Simulation summary

Compound  Space group  System  Functional  Remark  Result  expt.
AlGaH6  Imma  -  DFT (PBE)  -  lattice parameter a 6.494 angstrom; b 6.578 angstrom; cell parameter along the c axis 9.265 angstrom  -
Ir2 Zn11  I$\bar{4}$3m  -  DFT (PBEsol)  -  enthalpy of formation -0.19 eV atom⁻¹  -
O2 W1  -  (100)-oriented film, thickness ≈ 10 Å  vdW-DF-cx  -  vacuum work function 5.81 eV  -
(010)-oriented O4 Si1 Ti1 surface  Cmmm  12.5 Å slab  rigid-ion Morse (force field)  -  surface energy 1.69 J m-2  -
As3 P1 Zr2  Pm  neutral vacancy on the As sublattice (site 4 of 6), periodic cell with 24 atoms  DFT (PBEsol)  -  near-Fermi-level density of states (DOS, window half-width ≈ 0.4 eV) 0.317 states/eV per atom  -
(11$\bar{2}$0)-oriented As2 Co1 Ni1 Si2 surface  R3m  8.2 Å slab  DFT (PBE)  -  surface energy 0.69 J m-2  -
C3 Hf2 Ti1  I4/mmm  -  r²SCAN+rVV10  -  enthalpy of formation -1.07 eV atom⁻¹  -
(111)-oriented fcc Au surface  -  11.7 Å slab  rSCAN  -  vacuum work function 5.26 eV  work function = 5.3 eV (single crystal, (111) face)
Mg4Ag3Au  Im-3m  Cu substituting for Mg, 1 in 16  PET-MAD-S 1.6 (machine-learned potential)  -  ΔE$_{sub}$ 0.93 eV  -
Ge2 Hf1 Si2 Ti3  Fmmm  -  DFT (PBE)  -  density 6.693 g/cc; average distance from each atom to its closest neighbor 2.663 angstrom; lattice parameter a 7.456 angstrom; b 7.609 angstrom; cell parameter along the c axis 9.157 angstrom; mean interatomic distance between titanium and its 12 nearest neighbouring atoms 2.864 angstrom  -
(10$\bar{1}$0)-oriented hexagonal close-packed Ru surface  -  7.1 Å slab  DFT (PBEsol)  -  vacuum work function 4.67 eV  work function = 4.6 eV (single crystal, (10-10) face, recommended from several methods)
(100)-oriented C2 Ge1 Si2 Sn1 surface  Imm2  9.3 Å slab  rev-vdW-DF2  doubtful: it includes the strain energy of another functional's geometry  surface energy 1.74 J m-2  -
Mg5 O6 Zn1  P$\bar{6}$m2  neutral vacancy on the O sublattice (site 4 of 4), 36-atom supercell, elemental reference states  PBEsol+D3(BJ)  doubtful: it includes the strain energy of another functional's geometry  formation energy 4.80 eV  -
VFe2Co  P4/mmm  (110) surface, 8.1 Å film  MACE-MPA-0 (machine-learned potential)  -  surface energy 2.52 J m-2  -
CdTe  -  (10-10) film, about 12 Å thick, with Se for the outermost Te  DFT (LDA)  -  ionization potential (IP) 5.72 eV  -
Ga3AlAs4  I222  under +0.5% of biaxial strain in the (100) plane  rev-vdW-DF2  -  theoretical largest E$_{g}$ near the Fermi energy 0.588 eV; theoretical energy gap between occupied and unoccupied states 0.588 eV  Ga0.75Al0.25As (alloy, F-43m): band gap = 1.81 eV (film, 300 K, direct, reflectivity)
Ge3Si5  Amm2  -  DFT (PBEsol)  -  lattice parameter a 3.913 angstrom; b 7.813 angstrom; cell parameter along the c axis 11.04 angstrom  -
C3 Nb1 Ta2  P$\bar{3}$m1  -  DFT (PBE)  -  bulk modulus K 316 GPa  -
As1 Mg1 P1 Si1  I2$_{1}$2$_{1}$2$_{1}$  -  r²SCAN+rVV10  -  bulk modulus K 73 GPa  -
α-quartz SiO$_{2}$  P3$_{2}$21  -  HSE06@PBE  -  theoretical band-gap energy 7.44 eV  band gap = 9.0 eV (quartz, approximate)
Al2 Se3  R3  -  HSE06+D3(BJ)  -  theoretical largest E$_{g}$ near the Fermi energy 1.984 eV; theoretical energy gap between occupied and unoccupied states 1.984 eV  Al2 Se3 (α): band gap = 3.1 eV
CuScSe2  I-42d  -  DFT (PBEsol)  -  enthalpy of formation -0.94 eV atom⁻¹  -
Ga2AlSb2As  Cm  -  DFT (r2SCAN)  doubtful: it includes the strain energy of another functional's geometry  mixing energy relative to Ga$_{2}$AlSb$_{3}$ and Ga$_{2}$AlAs$_{3}$ in the Cm structure 21.46 meV per atom  -
(010)-oriented Pd1 Se2 surface  Pa$\bar{3}$  6.3 Å slab  DFT (PBE)  -  average distance from each atom to its closest neighbor 2.488 angstrom; geometric slab thickness excluding atomic radii 4.822 angstrom; shortest interatomic contact 2.456 angstrom  -
cubic CsPbF$_{3}$  -  -  r²SCAN+rVV10  -  theoretical band-gap energy 3.30 eV  -
(010)-oriented Ge1 O4 Sn1 surface  Cmmm  13.1 Å slab  PBE0@PBE  -  theoretical minimum direct energy gap 3.307 eV  -
C3 Mo2 Nb3 Ti1  P3m1  -  PBE+D2  doubtful: it includes the strain energy of another functional's geometry  enthalpy of formation -0.46 eV atom⁻¹  -
Co4 Mn2 Mo1 P4 W1  Pm  -  DFT (PBE)  doubtful: it includes the strain energy of another functional's geometry  mixing energy relative to WMnCo$_{2}$P$_{2}$ and MoMnCo$_{2}$P$_{2}$ in the Pmn21 structure -0.615 meV per atom  -
SnPtS2Se2  Pm  sheet, 2 layers  HSE06@PBE  -  theoretical band-gap energy 1.52 eV  -
Cu2WS2Se2  Cmm2  sheet, 2 layers  hybrid DFT (HSE06)  doubtful  conduction band minimum below the vacuum level 4.28 eV  -
Ba2WReO6  Fm-3m  neutral Ba vacancy, 30-atom cell  DFT (PBEsol)  -  mean outward relaxation of the nearest neighbours around the defect 0.011 angstrom; maximum host-atom displacement 0.107 angstrom  -
Mo3 S6 Se2 Ta1  Pm  As-for-S substitution (site 1 of 6), doped with 8.33% arsenic  PBE+D3(BJ)  -  near-Fermi-level density of states (DOS, window half-width ≈ 0.4 eV) 0.305 states/eV per atom  -